{"compound": "V2OF5", "space_group": "P1, #1", "method": "r2SCAN+U", "shortest V–O bond length [Å]": 1.64, "shortest V–F bond length [Å]": 1.89}
{"compound": "HfPt8Cu2", "space_group": "C2/m", "method": "r2SCAN meta-GGA", "shortest Pt–Cu bond length [Å]": 2.69, "shortest Hf–Pt bond length [Å]": 2.77}
{"compound": "Ba2Ni5Si4", "space_group": "C2/m, #12", "method": "r2SCAN meta-GGA", "shortest Ni–Si bond length [Å]": 2.20, "d_NN(Ni–Ni) [Å]": 2.47, "shortest Ba–Ni bond length [Å]": 3.38}
{"compound": "Hf2Pt9Cu", "space_group": "P4/mmm, #123", "method": "r2SCAN meta-GGA", "shortest Pt–Cu bond length [Å]": 2.75, "d_NN(Pt–Pt) [Å]": 2.75, "shortest Hf–Pt bond length [Å]": 2.77}
{"compound": "Ca2AgZn3Sn4", "space_group": "P-4m2, #115", "method": "r2SCAN meta-GGA", "shortest Zn–Sn bond length [Å]": 2.56, "shortest Ag–Sn bond length [Å]": 2.76, "shortest Ca–Sn bond length [Å]": 3.39}
{"compound": "Sr2Ni5Ga4", "space_group": "Fmmm, #69", "method": "r2SCAN meta-GGA", "shortest Ni–Ga bond length [Å]": 2.37, "shortest Sr–Ga bond length [Å]": 3.15}
{"compound": "LiMgRhH6", "space_group": "P-43m, #215", "method": "r2SCAN meta-GGA", "shortest Rh–H bond length [Å]": 1.63, "shortest Mg–H bond length [Å]": 2.31, "shortest Li–H bond length [Å]": 2.34}
{"compound": "Sc2ZrAg", "space_group": "P4/mmm, #123", "method": "r2SCAN meta-GGA", "shortest Sc–Ag bond length [Å]": 2.99, "shortest Sc–Zr bond length [Å]": 3.21}
{"compound": "KAg5Cl8", "space_group": "P-1, #2", "method": "r2SCAN+rVV10", "shortest Ag–Cl bond length [Å]": 2.49, "shortest K–Cl bond length [Å]": 3.24}
{"compound": "La3ScAl8", "space_group": "P3m1, #156", "method": "r2SCAN meta-GGA", "d_NN(Al–Al) [Å]": 2.75, "shortest Sc–Al bond length [Å]": 3.25, "shortest La–Al bond length [Å]": 3.26}
{"compound": "V6CrAl", "space_group": "Amm2, #38", "method": "r2SCAN meta-GGA", "d_NN(V–V) [Å]": 2.49, "shortest V–Cr bond length [Å]": 2.54, "shortest V–Al bond length [Å]": 2.60}
{"compound": "CaAu6Sb2", "space_group": "C2/m, #12", "method": "r2SCAN meta-GGA", "d_NN(Au–Au) [Å]": 2.68, "shortest Au–Sb bond length [Å]": 2.80, "shortest Ca–Au bond length [Å]": 2.88}
{"compound": "Ni3RhSi2", "space_group": "Pmc21", "method": "r2SCAN meta-GGA", "shortest Ni–Si bond length [Å]": 2.19, "shortest Rh–Si bond length [Å]": 2.41}
{"compound": "Cs8Ni3O8", "space_group": "C2/m, #12", "method": "r2SCAN+U+rVV10", "shortest Ni–O bond length [Å]": 1.69, "shortest Cs–O bond length [Å]": 2.89}
{"compound": "Y3RuPd2", "space_group": "P4/mmm, #123", "method": "r2SCAN meta-GGA", "shortest Y–Ru bond length [Å]": 2.94, "shortest Y–Pd bond length [Å]": 3.00}
{"compound": "PaTaO5", "space_group": "C2/c, #15", "method": "r2SCAN meta-GGA", "shortest Ta–O bond length [Å]": 1.97, "shortest Pa–O bond length [Å]": 2.03}
{"compound": "MgZrIr2", "space_group": "P4/mmm", "method": "r2SCAN meta-GGA", "shortest Mg–Ir bond length [Å]": 2.76, "shortest Zr–Ir bond length [Å]": 2.78}
{"compound": "Rb2Na2SeS", "space_group": "P4mm, #99", "method": "r2SCAN+rVV10", "shortest Na–S bond length [Å]": 2.82, "shortest Na–Se bond length [Å]": 2.89, "shortest Rb–S bond length [Å]": 3.36, "shortest Rb–Se bond length [Å]": 3.42}
{"compound": "Rb2HgNp3O12", "space_group": "C2/m, #12", "method": "r2SCAN meta-GGA", "shortest Np–O bond length [Å]": 1.80, "shortest Hg–O bond length [Å]": 2.01, "shortest Rb–O bond length [Å]": 2.99}
{"compound": "Y2NiGe4", "space_group": "Amm2, #38", "method": "r2SCAN meta-GGA", "shortest Ni–Ge bond length [Å]": 2.31, "d_NN(Ge–Ge) [Å]": 2.53, "shortest Y–Ge bond length [Å]": 3.00}
{"compound": "ZrTiTe", "space_group": "Pnma, #62", "method": "r2SCAN meta-GGA", "shortest Ti–Te bond length [Å]": 2.73, "shortest Zr–Te bond length [Å]": 2.93}
{"compound": "KNa2NpI6", "space_group": "R3, #146", "method": "r2SCAN+rVV10", "shortest Np–I bond length [Å]": 3.13, "shortest Na–I bond length [Å]": 3.14, "shortest K–I bond length [Å]": 3.39}
{"compound": "Tl3CrSb2Te6", "space_group": "C2/m, #12", "method": "r2SCAN+rVV10", "shortest Cr–Te bond length [Å]": 2.80, "shortest Sb–Te bond length [Å]": 3.06, "shortest Tl–Te bond length [Å]": 3.34}
{"compound": "Ca2MnIr3Ga4", "space_group": "P-4m2, #115", "method": "r2SCAN meta-GGA", "shortest Ir–Ga bond length [Å]": 2.48, "shortest Mn–Ga bond length [Å]": 2.55, "shortest Ca–Ir bond length [Å]": 3.11}